Simulation summary

r²SCAN+rVV10 gives one Ga atom on free-standing monolayer 1T-TiS2 with one S vacancy in the upper face (at the transition state for passing through) a height above the sheet's mid-plane of -1.26 Å, a Bader charge of Ga of 0.63 e, a shortest Ga-S distance of 2.18 Å, a shortest Ga-Ti distance of 2.66 Å and a deformation energy of the sheet of 2.26 eV.
r²SCAN+rVV10 predicts that one Ag atom on a free-standing 1H-WS2 sheet with a WS3 vacancy complex cut from the top side, three S neighbours of the missing W being absent (where it lands from above) (remark: this method missed its lab check) has a height above the sheet's mid-plane of 1.65 Å.
r²SCAN+rVV10 gives the system of one Se atom and an unsupported 1H-WS2 monolayer with one vacant S site in its upper face (where it lands from below) a height above the sheet's mid-plane of -3.68 Å, a Bader charge of Se of -0.12 e, a magnetic moment in the PAW sphere of Se of 0.00 μB, a shortest distance from the guest Se to the sheet's S of 2.10 Å, a largest displacement of an atom of the sheet of 0.09 Å and a net spin moment of 0.00 μB.
r²SCAN+rVV10 predicts that free-standing monolayer h-BN with a Stone-Wales defect and one adsorbed Pb atom (where it lands from below) (remark: this method missed its lab check; the atom heals the defect) has a height above the sheet's mid-plane of -2.84 Å.
r²SCAN+rVV10 gives one Ru atom on defective free-standing monolayer 1H-MoS2 (a single V_S in the upper face) under 6% biaxial tension (where it lands from above) (remark: this method missed its lab check) a height above the sheet's mid-plane of 0.98 Å.
r²SCAN+rVV10 predicts that Mn adatom on free-standing O-doped 1H-WSe2 monolayer (one upper-face Se replaced by O) (at the transition state for passing through) has a height above the sheet's mid-plane of -0.05 Å, a Bader charge of Mn of 0.65 e, a Hirshfeld moment of Mn of 2.43 μB, a net spin moment of 3 μB, a shortest Mn-O distance of 2.15 Å and a shortest Mn-W distance of 2.28 Å.
r²SCAN+rVV10 gives Na adatom on a free-standing h-BN monolayer with a 21.8° 5-7 grain boundary with N-N bonds (at the transition state for passing through) a height above the sheet's mid-plane of 0.01 Å, a Bader charge of Na of 0.82 e, a Hirshfeld moment of Na of 0.04 μB, a net spin moment of 1 μB, a shortest Na-N distance of 1.96 Å and a shortest Na-B distance of 2.12 Å.
r²SCAN+rVV10 predicts that single Co atom on Se-deficient freestanding monolayer InSe, one Se atom removed from the top surface (where it lands from above) (remark: this method missed its lab check) has a height above the sheet's mid-plane of 2.63 Å.
r²SCAN+rVV10 gives Bi adatom on a free-standing h-BN monolayer with a 21.8° 5-7 grain boundary with N-N bonds (at the transition state for passing through) a height above the sheet's mid-plane of -0.31 Å, a Bader charge of Bi of 1.24 e, a Hirshfeld moment of Bi of 0.53 μB, a net spin moment of 1 μB, a shortest Bi-N distance of 2.07 Å and a shortest Bi-B distance of 2.14 Å.
r²SCAN+rVV10 gives one W atom on defective free-standing monolayer 1H-MoS2 (a single V_S in the upper face) under 2% biaxial tension (where it lands from above) (remark: this method missed its lab check) a height above the sheet's mid-plane of 1.47 Å.
rev-vdW-DF2 gives one Ga atom on free-standing monolayer 1H-TaS2 with one S vacancy in the upper face (at the transition state for passing through) a height above the sheet's mid-plane of 0.11 Å, a Bader charge of Ga of 0.09 e, a Hirshfeld moment of Ga of 0.00 μB, a net spin moment of 0 μB, a shortest Ga-S distance of 2.28 Å and a shortest Ga-Ta distance of 2.46 Å.
r²SCAN+rVV10 predicts that free-standing monolayer h-BN with a Stone-Wales defect and one adsorbed K atom (where it lands from below) (remark: this method missed its lab check; the atom heals the defect) has a height above the sheet's mid-plane of -3.26 Å.
r²SCAN+rVV10 predicts that one Rh atom on free-standing monolayer 1H-MoS2 with one S vacancy in the upper face (where it lands from below) (remark: this method missed its lab check) has a height above the sheet's mid-plane of -2.72 Å.
r²SCAN+rVV10 predicts that single Ir atom on S-deficient freestanding monolayer GaS, one S atom removed from the top surface (at the transition state for passing through) (remark: the highest hop lies on one face, not in the crossing) has a height above the sheet's mid-plane of -3.63 Å, a Bader charge of Ir of 0.07 e, a Hirshfeld moment of Ir of 0.78 μB, a net spin moment of 1 μB, a shortest Ir-S distance of 2.32 Å and a deformation energy of the sheet of 0.27 eV.
rev-vdW-DF2 predicts that Nb adatom on free-standing O-doped 1H-TaS2 monolayer (one upper-face S replaced by O) (at the transition state for passing through) has a height above the sheet's mid-plane of -0.35 Å, a Bader charge of Nb of 1.43 e, a Hirshfeld moment of Nb of 0.00 μB, a net spin moment of 0 μB, a shortest Nb-O distance of 2.01 Å and a shortest Nb-S distance of 2.31 Å.
r²SCAN+rVV10 predicts that one Cu atom on defective free-standing monolayer 1H-MoS2 (a single V_S in the upper face) under 4% biaxial tension (where it lands from below) (remark: this method missed its lab check) has a height above the sheet's mid-plane of -2.60 Å.
r²SCAN+rVV10 predicts that single Cd atom on free-standing monolayer 1H-WSe2 with a single W vacancy (where it lands from below) (remark: this method missed its lab check) has a height above the sheet's mid-plane of 0.00 Å.
r²SCAN+rVV10 gives isolated Bi atom on defective free-standing ML 1T-HfSe2 (one V_Se, upper Se sublayer) (at the transition state for passing through) a height above the sheet's mid-plane of -0.85 Å, a Bader charge of Bi of -0.29 e, a shortest Bi-Se distance of 2.76 Å, a shortest Bi-Hf distance of 2.81 Å and a deformation energy of the sheet of 4.52 eV.
r²SCAN+rVV10 gives one Ir atom on defective free-standing monolayer 1H-MoS2 (a single V_S in the upper face) under 2% biaxial tension (where it lands from below) (remark: this method missed its lab check) a height above the sheet's mid-plane of -2.61 Å.
rev-vdW-DF2 gives lone magnesium atom on a free-standing one-layer 1H-TaS2 membrane with one missing S atom in the top face (where it lands from below) (remark: the same calculation in r2SCAN+rVV10 missed its lab check) a height above the sheet's mid-plane of -2.83 Å.
r²SCAN+rVV10 gives Ru adatom on free-standing O-doped 1H-MoSe2 monolayer (one upper-face Se replaced by O) (at its deepest site) a height above the sheet's mid-plane of 1.25 Å, a Bader charge of Ru of 0.27 e, a Hirshfeld moment of Ru of 0.00 μB, a net spin moment of 0 μB, a shortest Ru-O distance of 1.95 Å and a shortest Ru-Mo distance of 2.14 Å.
r²SCAN+rVV10 gives isolated Ta atom on defective free-standing ML 1T-SnS2 (one V_S, upper S sublayer) (at the transition state for passing through) a height above the sheet's mid-plane of 1.81 Å, a Bader charge of Ta of 1.40 e, a Hirshfeld moment of Ta of 0.25 μB, a net spin moment of 1 μB, a shortest Ta-S distance of 2.20 Å and a shortest Ta-Sn distance of 2.71 Å.
r²SCAN+rVV10 predicts that one Na atom on free-standing monolayer 1H-WS2 with O in place of one S of the upper face (at the transition state for passing through) has a height above the sheet's mid-plane of -0.16 Å, a Bader charge of Na of 0.79 e, a Hirshfeld moment of Na of 0.01 μB, a net spin moment of 1 μB, a shortest Na-O distance of 2.02 Å and a shortest Na-W distance of 2.30 Å.
r²SCAN+rVV10 predicts that isolated Ir atom on defective free-standing ML 1T-PtS2 (one V_S, upper S sublayer) (where it lands from below) (remark: this method missed its lab check) has a height above the sheet's mid-plane of -2.10 Å.